Simulation summary

Calculations on MeCpH adsorbed on hydroxylated α-Al2O3(0001), with 15.3 bridging OH per nm² (molecularly adsorbed at 0.73 per nm²) with ωB97M-V//r2SCAN+rVV10 (remark: not checked against measurements) yield an adsorption energy (negative if bound) of -0.70 eV.
With RPBE-D3(0) on r2SCAN+rVV10 geometries, we obtain for one F atom on free-standing monolayer h-BN with a four-atom hole (one N and its three neighbours) whose 6 rim atoms are replaced by O (remark: barely checked against measurements) a binding energy (at its deepest site, against the free atom, positive if bound) of 1.91 eV, an energy relative to ½ F2 (at its deepest site) of -0.93 eV and an energy relative to an adatom on the pristine sheet (at its deepest site) of -0.11 eV.
Calculations on the ligand transfer F* + SiCl4 → Cl* + SiFCl3, which hands Cl to a top Hf atom (originally bonded to 5 F and 3 O; already with 1 Cl in place of as many F) on fluorinated monoclinic HfO2(-111), with 18.3 F per nm² (1.31 nm² cell) with r2SCAN+rVV10 (remark: the starting surface has a lower form; the surface is metastable, as it has a lower form) yield a Bader charge of the reacting F atom at the transition state of -0.83 e, a Bader charge of the reacting Si atom at the transition state of 3.03 e and a Bader charge of the reacting Cl atom at the transition state of -0.68 e.
With transition-state theory with Eckart tunneling on PBE0-D3(BJ)//ωB97X-D3(BJ), we obtain for gas-phase ligand exchange between NbI5 and SiH2Cl2 to form NbClI4 and SiH2ClI (remark: not checked against measurements) a log10 of the rate constant in cm³ molecule⁻¹ s⁻¹ (100 °C, high-pressure limit) of -24.7, a log10 of the rate constant in cm³ molecule⁻¹ s⁻¹ (200 °C, high-pressure limit) of -22.8, a log10 of the rate constant in cm³ molecule⁻¹ s⁻¹ (300 °C, high-pressure limit) of -21.5 and a log10 of the rate constant in cm³ molecule⁻¹ s⁻¹ (400 °C, high-pressure limit) of -20.5.
Calculations on an O atom (bonded to 2 In, 1 Ga and 1 Zn; 3.09 Å from the defect) at interstitial H (charge +1; as a hydroxyl; nearest metals Ga at 2.5 Å, Zn at 2.5 Å, Zn at 2.7 Å, Ga at 2.7 Å and Ga at 2.8 Å) in amorphous InGaZnO4 with DFT (r2SCAN) (remark: such values missed their lab check; a learned potential made the glass; includes a lasting rearrangement of the glass) yield a quadrupole coupling C_Q of ¹⁷O of 2.41 MHz and a field-gradient asymmetry η of 0.68.
Calculations on L10 PdZn (space group P4/mmm) with r2SCAN + Boltzmann transport (remark: this method missed its lab check) yield an electron mean free path at 295 K, as ρλ over the phonon-limited resistivity (along a) of 29.7 nm, an electron mean free path at 295 K, as ρλ over the phonon-limited resistivity (along c) of 27.7 nm, a current-weighted electron mean free path at 295 K (along a) of 32.4 nm and a current-weighted electron mean free path at 295 K (along c) of 30.4 nm.
Calculations on AlHMe2 adsorbed on Ru(0001), with a full layer of H in fcc hollows (coverage 0.99 per nm², intact) with r2SCAN+rVV10 (remark: not checked against measurements; counts from the monomer, though the vapour can be largely dimers; a bond of the surface opens) yield an adsorption energy (negative if bound) of -1.26 eV.
Calculations on the reaction Si-H* + SiH2Cl2 → Si-SiH2Cl* + HCl (ligand exchange on a hydrogen-ended surface) on H-terminated Si0.5Ge0.5(100)-(2×1) with one H per dimer atom (in-plane supercell area 1.22 nm²) with transition-state theory on HSE06-D3(BJ)//r2SCAN+rVV10 (remark: not checked against measurements; one random arrangement of the alloy) yield a log10 of the rate constant of crossing the barrier in s⁻¹ (from the adsorbed state, 300 °C) of -2.9 and a log10 of the rate constant of crossing the barrier in s⁻¹ (from the adsorbed state, 400 °C) of -0.5.
With r2SCAN+rVV10//rev-vdW-DF2, we obtain for NH3* dissociation to NH2* + H* on C/Mo(321) with 9.0 C atoms/nm² (slab cell with a surface area of 1.11 nm²) (remark: the same calculation in rev-vdW-DF2 missed its lab check on clean surfaces' barriers; the surface itself rearranges; the search may have missed a lower arrangement of the layer; may include a further rebuilding of the surface; any barrier to entering the layer is left out) an energy of the transition state relative to the gas-phase reactant of -0.45 eV.
Calculations on the gas-phase reaction [MoH5]2 → 2 MoH5 with CCSD(T)//PBE0-D3(BJ) (remark: not checked against measurements) yield a dissociation enthalpy at 298 K of 350.6 kJ/mol.
Calculations on an O atom (bonded to 3 Ga at 1.86 to 1.88 Å) in Ga2O3 in the amorphous state (defect-free quenched configuration #3) with DFT (r2SCAN) (remark: such values missed their lab check; a learned potential made the glass) yield a quadrupole coupling C_Q of ¹⁷O of 6.44 MHz and a field-gradient asymmetry η of 0.37.
With HSE06 on r2SCAN geometries, we obtain for slip by 1/6[11-2] on (111) in InAs (space group F-43m) (in the glide set, under 2% compressive biaxial strain in the plane) (remark: not checked against measurements; the cell has little or no gap) a unstable stacking fault energy (relaxed only along the normal) of 1128 mJ/m² and a fault energy after the whole slip (relaxed only along the normal) of 26.9 mJ/m².
With r2SCAN+rVV10, we obtain for a 2-atom platinum nucleus on the clean MgO(100) surface (energetically best arrangement flat on the substrate) a shortest Pt-Pt distance within the cluster of 2.47 Å, a shortest distance to a surface O atom of 2.05 Å, a net Bader charge on the cluster of -0.57 e, a net Hirshfeld spin moment on the cluster of 1.8 μB and an adhesion energy against the free cluster frozen in this shape (positive if bound) of 2.85 eV.
Calculations on H* + SiCl* → Si* + HCl* on Cu(111) with harmonic transition-state theory on optB88-vdW//rev-vdW-DF2 (remark: the same calculation in rev-vdW-DF2 missed its lab check on barriers; only an estimate, as no saddle converged) yield a log10 of the forward rate constant in s⁻¹ (200 °C, per site at unit coverages) of -1.8, a log10 of the forward rate constant in s⁻¹ (300 °C, per site at unit coverages) of 0.8, a log10 of the forward rate constant in s⁻¹ (400 °C, per site at unit coverages) of 2.7 and a log10 of the backward rate constant in s⁻¹ (300 °C, per site at unit coverages) of 10.7.
With LAK, we obtain for ZrCuGeAs (space group P4/nmm) (r2SCAN structure) a product ρλ of resistivity and mean free path (constant mean free path, along a) of 29.2 ×10⁻¹⁶ Ω m², a product ρλ of resistivity and mean free path (constant mean free path, along c) of 83.3 ×10⁻¹⁶ Ω m² and a product ρλ of resistivity and mean free path (constant mean free path, from the conductivity's mean over directions) of 37.3 ×10⁻¹⁶ Ω m².
Calculations on the reaction B-O-H* + HfCl4 → B-O-HfCl3* + HCl (next cycle's ligand exchange; following O-H* + BCl3 → O-BCl2* + HCl and then O-BCl2* + H2O → O-BCl(OH)* + HCl and then O-BCl(OH)* + H2O → O-B(OH)2* + HCl; the grafted B is bonded to one O of the surface) on α-cristobalite SiO2(101) with 4.9 single silanols per nm² (1.63 nm² cell) with transition-state theory on rev-vdW-DF2//r2SCAN+rVV10 (remark: r2SCAN+rVV10 missed its lab check on barriers; the products lie above the transition state) yield a log10 of the rate constant of crossing the barrier in s⁻¹ (from the adsorbed state, 400 °C) of 9.4.
With HSE06 on r2SCAN+rVV10 geometries, we obtain for GaN in the flat-layer P6_3/mmc-type hexagonal structure (planarity imposed), with Mg on 25% and Ta on 12.5% of cation sites (stress-free, Ga30Mg12Ta6N48 SQS supercell, one configuration) (remark: not checked against measurements) a highest filled level relative to the wurtzite phase's (aligned at the anions) of -0.03 eV and a lowest empty level relative to the wurtzite phase's (aligned at the anions) of -0.49 eV.
Calculations on a H interstitial paired with a H interstitial (H_i–H_i) in 4H-carborundum (space group P6_3mc, no. 186) (4H polytype, charge -1, spin 1/2, about C1 symmetry, nucleus: Si with 4 C at 1.88 to 1.89 Å, 3.95 Å from the atom with the most spin) with hybrid DFT (HSE06) (remark: this charge is never the stable one; the isotropic part lacks core polarization) yield an isotropic ²⁹Si hyperfine coupling a of -26.8 MHz and an axial ²⁹Si hyperfine coupling b (A∥ = a + 2b) of -3.53 MHz.
Calculations on an In atom (neighbours O at 2.10, 2.17, 2.23, 2.25, 2.33 and 2.33 Å; nearest metal Zn at 3.27 Å; 5.01 Å from the defect) at an O vacancy (charge +1; the missing O was bonded to 2 Ga and 1 Zn; nearest metals Ga at 1.7 Å, Ga at 1.7 Å, Zn at 2.6 Å, Ga at 3.3 Å and Zn at 3.5 Å) in amorphous In-Ga-Zn oxide (In:Ga:Zn = 1:3:2) with LAK on r2SCAN geometries (remark: not checked against measurements; a learned potential made the glass; the isotropic part lacks core polarization; this form is never the stable one in HSE06) yield an isotropic ¹¹⁵In hyperfine coupling of 76.8 MHz, a principal ¹¹⁵In hyperfine value (smallest in size) of 74.1 MHz, a principal ¹¹⁵In hyperfine value (middle in size) of 74.4 MHz and a principal ¹¹⁵In hyperfine value (largest in size) of 81.9 MHz.
With rev-vdW-DF2//r2SCAN+rVV10, we obtain for the reaction [C4H10O3P]* + Ru(tmm)(CO)3 → [C4H10O3P]Ru(tmm)(CO)2* + CO (Ru(tmm)(CO)3 = tricarbonyl(trimethylenemethane)ruthenium) at a full inhibitor layer of butylphosphonic acid (bound by BuPO3H2 + OH* → PC4H10O3* + H2O; 1.4 per nm²) on a-WO3 with 4.1 OH/nm² (W native oxide model) (in-plane cell area 1.46 nm²) (remark: not checked against measurements; from a constrained structure, not a true saddle; its electronic state is in doubt; may be too low, as electrons probably enter the slab's coarsely sampled conduction band; one patch of a glass that a learned potential made) a transition-state energy (relative to the separated reactants) of 1.45 eV and an activation barrier (from the adsorbed state) of 2.08 eV.
Calculations on the reaction SiI4* → SiI3* + I* on Co/Si-terminated CoSi(100) with r2SCAN+rVV10//rev-vdW-DF2 (remark: not checked against measurements; an adsorbate has partly split; the slab's lower magnetic state isn't used) yield a reaction energy (each species adsorbed separately) of -0.23 eV.
With DD-PBE0, we obtain for a-InGaZnO (In:Ga:Zn = 4:1:1) with one O atom replaced by F (O site originally coordinated by Ga (1.98 Å) and three In (2.11, 2.23, 2.43 Å), EF at the CBM, referenced to ½F2 and ½O2) (remark: a learned potential made the glass; not checked against measurements; one site in one model; includes a lasting rearrangement of the glass) a formation energy (charge -1) of 0.17 eV.
Calculations on a Zn atom (bonded to 4 O; 3.26 Å from the defect) at interstitial H (charge -1; as a hydroxyl; nearest metals Zn at 2.2 Å, Zn at 2.7 Å, In at 2.7 Å, Zn at 2.7 Å and Zn at 2.8 Å) in amorphous InGaZnO_x (In/Ga/Zn molar ratio 1/1/4) with LAK on r2SCAN geometries (remark: such values missed their lab check; a learned potential made the glass; it may ionize in a larger cell; metals trap two of the electrons, and in HSE06 such forms are almost never as stable as charge +1) yield a quadrupole coupling C_Q of ⁶⁷Zn of -10.9 MHz.
Measurements on Cu2HfAl (Fm-3m) find a = 6.172 Å (L2_1 (Heusler)). With RPBE, we obtain for Heusler Cu2HfAl a lattice constant a of 6.2708 Å.
Calculations on Ge-doped ZnO (P63mc, 1.39% of Zn sites substituted, 5.9×10²⁰ cm⁻³) (neutral dopants arranged periodically, fixed undoped r2SCAN cell, without spin-orbit interaction) with TASK on r2SCAN geometries (remark: not checked against measurements) yield a Fermi level above the conduction band edge (undoped host with as many electrons in rigid bands) of 1.139 eV and a density of states at the Fermi level (undoped host with as many electrons in rigid bands) of 2e+21 per eV per cm³.
With RPBE on r2SCAN geometries, we obtain for a neutral missing Hf atom (v_Hf) in HfN (hafnium(III) nitride) (space group Fm-3m, no. 225) (remark: not checked against measurements) a formation energy (against bulk Hf) of 1.14 eV.
With r2SCAN+rVV10 with PBEsol's Born charges and ε∞, we obtain for perovskite YAlO3 (stress-free, space group Pnma, pseudocubic axes a ≤ b ≤ c, single domain at 0 K and fixed strain) a lowest principal static permittivity of 16.2, a middle principal static permittivity of 16.4 and a highest principal static permittivity of 17.4.
Calculations on a single Mo adatom on Co(0001) with Ge in a quarter of its top layer with r2SCAN+rVV10 (remark: this method missed its lab check on metal adatoms; functionals disagree on its spin; the added element's arrangement is assumed) yield an adsorption energy from the free atom (negative if bound) of -2.521 eV.
Calculations on IrF6 adsorbed on NH-precovered Ir(111) with 3.9 NH per nm² (slab cell with a surface area of 1.03 nm²) with rev-vdW-DF2 (remark: this method missed its lab check on clean surfaces; the layer has a lower arrangement that the search missed; the search may have missed a lower arrangement of the layer) yield an adsorption energy (negative if bound) of -3.02 eV and a change in adsorption energy from the clean surface (positive if weaker) of -0.68 eV.
Calculations on a (001) superlattice of perovskite SrTiO3 and LaAlO3 (3 and 1 cation planes in turn, stress-free, space group P4bm, pseudocubic axes a ≤ b) with DFT-LDA (remark: not checked against measurements; omits the quantum motion that keeps real SrTiO3 non-polar) yield a mean polar displacement of Ti along a of 0.000 Å, a mean polar displacement of Ti along b of 0.000 Å, a mean polar displacement of Ti along c of 0.065 Å and an ionic polarization from formal charges of 5.6 μC/cm².
Calculations on dissociative electron capture by gaseous RhF2Cl to give RhFCl⁻ and atomic fluorine with PBE0-D3(BJ)//ωB97X-D3(BJ) (remark: not checked against measurements) yield a thermochemical threshold energy at 0 K of 0.07 eV.
Calculations on adsorbed CH3CH2C(O)CHCHCHCH on Ni(111) with rev-vdW-DF2 yield a net Bader charge on the adsorbate of -0.91 e, a work function change on adsorption (one adsorbate per 0.85 nm²) of -1.08 eV and a highest harmonic wavenumber of the adsorbate of 3020 cm-1.